Calculated properties

Mo1 O7 Si2 [P21] by PET-MAD, harmonic, on a structure that the potential relaxed and DFT didn't -> lowest Γ-point optical phonon frequency from a machine-learned potential (negative if imaginary) 26 cm⁻¹, MLIP highest zone-center phonon frequency without the non-analytical correction 1185 cm⁻¹, lowest cell-doubling zone-boundary phonon frequency (MLIP, imaginary modes shown as negative) 14 cm⁻¹, frequency of the most unstable phonon mode with a machine-learned interatomic potential (negative, or 0 if all modes are stable) 0 cm⁻¹, phonon ω_max (MLIP) 1186 cm⁻¹, average phonon frequency from a machine-learning interatomic potential 478 cm⁻¹
Al1 Mn4 Ti4 [Pmma] by DFT (PBEsol) -> K_0 172 GPa